DFT results

compound; case; method; remark; result
O-site N with added H close to the a-Al2O3/a-InGaZn4O7 interface; 0.3 Å into the amorphous Al2O3 from interface 1; HISS; "one site in one model; includes a wider rearrangement of the stack; an unsure charge correction; not checked against measurements"; "binding energy (positive if bound) relative to a free H atom (charge +5 before and after) 3.68 eV; binding energy (positive if bound) relative to a free H atom (charge +4 before and after) 3.68 eV; binding energy (positive if bound) relative to a free H atom (Fermi level at the VBM of amorphous InGaZn4O7) 5.12 eV"
near-interface V_O–H defect in the m-HfO2(001)/a-SiO2 stack; 2.0 Å into the amorphous SiO2 from interface 1; HISS; "one site in one model; the passivant doesn't stay bonded at the defect; includes a wider rearrangement of the stack; not checked against measurements"; "binding energy (positive if bound) relative to a free H atom (charge +2 before and after) 0.41 eV; binding energy (positive if bound) relative to a free H atom (Fermi level at the VBM of monoclinic HfO2) 6.04 eV; binding energy (positive if bound) relative to a free H atom (Fermi level at mid-gap of monoclinic HfO2) 2.78 eV"